DFT results

crystal & space group & functional & avg. distance from O to its 2 NNs [Å] & avg. distance from S to its 2 NNs [Å] \\
\hline
monoclinic Ti4N4SO & Cm & DFT-PBE & 1.832 & 2.291 \\